Computed values

HfVCN (P4/nmm) by r²SCAN => net magnetic moment μ 0.00 Bohr magnetons per atom
RbCaRh4SiP3 (I4/mmm, tetragonal) by r²SCAN => volumetric mass density 5.87 g/cm^3, signed distance to the hull of all other phases (positive above) 45 meV/atom, cohesive energy per atom 4.87 eV atom⁻¹, electronic density of states at the Fermi level N(E_F) 0.45 per eV per atom
TlAlF4 (C2/c) by PBEsol => volumetric mass density 6.24 g/cm^3 [experimental value: TlAlF4 (phase not stated): density = 6.1 g/cm³]
TlNbOCl4 (C2, monoclinic) by r2SCAN+rVV10 => computed VBM–CBM gap 2.00 eV
Ba2AgBi (Fm-3m, cubic) by r2SCAN+rVV10 => average volume per atom 36.3 Å^3/atom
Zn3PBr3 (Pm, monoclinic) by r2SCAN+rVV10 => net magnetic moment μ 0.00 Bohr magnetons per atom
PbZrO4 (P-421m, tetragonal) by r²SCAN => shear modulus μ 51 GPa, Young's modulus E 136 GPa
Cu4TiSe4 (P-42m, tetragonal) by r²SCAN => net magnetic moment μ 0.00 Bohr magnetons per atom
Cs2Nb2O3N2 (C2/m) by r²SCAN => bulk modulus 59 GPa
CsAgBr2 (Cmcm, orthorhombic) by r2SCAN+rVV10 => ΔH_f -1.25 eV atom⁻¹
Ba2SbTe (P21/c, monoclinic), ISPIN = 1 by r²SCAN => volumetric mass density 5.10 g/cm^3, cohesive energy per atom 3.81 eV atom⁻¹
MnPtO3 (R3c) by r²SCAN => ΔH_f -1.13 eV atom⁻¹
LiGdPb6 (Fm-3m, cubic) by r²SCAN => average volume per atom 28.5 Å^3/atom
SrLuCuSe3 (Cmcm, orthorhombic) by HSE06 => computed VBM–CBM gap 1.99 eV
RaCrO4 (I41/amd, tetragonal) by r2SCAN+U => computed VBM–CBM gap 2.99 eV
CaMoF6 (P42/nnm) by r2SCAN+U (remark: the magnetic order is undecided) => largest atom-resolved magnetic moment 1.10 Bohr magnetons, magnetic polarization J 0.00 T, energy by which FM order is favored over the best competing order -1 meV per magnetic atom
LiLuPb (P63mc, hexagonal) by r²SCAN => volumetric mass density 9.57 g/cm^3, signed distance to the hull of all other phases (positive above) 6 meV/atom, cohesive energy per atom 3.47 eV atom⁻¹, electronic density of states at the Fermi level N(E_F) 0.18 per eV per atom
LiBaSb (P-6m2, hexagonal) by HSEsol => computed VBM–CBM gap 1.14 eV
NaLuF4 (I41/a, tetragonal) by PBE => volumetric mass density 5.69 g/cm^3, cohesive energy per atom 5.26 eV atom⁻¹
MnNi3C (Pm-3m, cubic) by r²SCAN => ΔH_f -0.03 eV atom⁻¹
CuAuO (I4/mmm, tetragonal) by HSE06 => computed VBM–CBM gap 1.48 eV
CsLi2Bi (Pmmn, orthorhombic) by r2SCAN+rVV10 => volumetric mass density 4.48 g/cm^3, signed distance to the hull of all other phases (positive above) -21 meV/atom, cohesive energy per atom 2.26 eV atom⁻¹
La2Au6Sb3 (C2/m), no spin by r²SCAN => ΔH_f -0.60 eV atom⁻¹
ZnIn2S4 (Cmc21, orthorhombic) by r2SCAN+rVV10 => net magnetic moment μ 0.00 Bohr magnetons per atom